compound  space group  theory  bulk modulus [GPa]  experimental value
BeTe  F$\bar{4}$3m  r²SCAN+rVV10  61  bulk modulus 66.8 GPa
AlB2-type VB2  P6/mmm  rVV10  283  bulk modulus 286 GPa
RhAs3  Im-3  LAK  107  bulk modulus 130 GPa (skutterudite)
scheelite-type ZrGeO$_4$  -  vdW-DF2  183  bulk modulus 238 GPa